Computed values

## rhombohedral NiB4 in R-3m, No. 166
DFT-r2SCAN results
cell parameter a: 2.903 Å
cell length c: 14.95 Å
crystal density: 4.654 g/cm^3
mean nearest-neighbour distance: 1.754 Å

## rhombohedral ordered HgSe0.75Te0.25 in R3m, No. 160
HISS+SOC results
calculated energy band gap: 0.00 eV

## cubic TaFeF6 in Fm-3m, No. 225, -1% uniaxial strain parallel to [001]
DFT-r2SCAN results
density of electronic states g(E) within roughly 0.2 eV on either side of the Fermi level: 0.401 states/eV per atom
spin polarization ratio near the Fermi energy: -100 %
maximum site-projected spin moment: 3.418 μB
strain-induced change in total energy: -18.43 meV atom⁻¹
uniaxial stress (+ tensile, − compressive): -0.777 GPa

## tetragonal AgNi2Y3 in P4/mmm, No. 123
DFT-r2SCAN results
remark: without LO-TO splitting
highest Γ-point phonon frequency: 182 cm^-1

## triclinic Ga2ZnSTe3 in P1, No. 1
DFT-PBEsol results
remark: doubtful
static k value: 13.0

## trigonal Al2GaAsN2 in P3m1, No. 156
DFT-PBEsol results
density of electronic states g(E) within roughly 0.4 eV on either side of the Fermi level: 0.137 states/eV per atom

## tetragonal In2Ru3W in P4/mmm, No. 123
PET-OMat-S (machine-learned potential) results
remark: without LO-TO splitting
highest Γ-point phonon frequency: 214 cm^-1

## cotunnite-type plumbous bromide, external pressure of 6 GPa
DFT-r2SCAN results
arithmetic mean of the Voigt and Reuss shear moduli: 16.56 GPa
Hill-averaged Young's modulus: 45.34 GPa
Hill-averaged Poisson ratio: 0.369
longitudinal wave speed cL in a polycrystal: 3.243 km s⁻¹
shear sound speed (polycrystalline): 1.478 km s⁻¹

## cubic SnPt6Sb in Fm-3m, No. 225
mBEEF results
average volume per atom: 15.8 Å3/atom

## PtAl5 in P-3m1
EAM (force field) results
remark: doubtful: it relaxed to a cell whose proportions differ from the given one's by over 8%
lowest ω_opt(Γ) (< 0 if imaginary): 53.36 cm^-1

## tetragonal GaSc2N3 in I4/mmm, No. 139
DFT-r2SCAN results
calculated smallest valence-to-conduction band gap at the same k-point: 0.894 eV

## rhombohedral InHf2N in R3m, No. 160
PET-OMAD-S (machine-learned potential) results
E_f: -1.13 eV atom⁻¹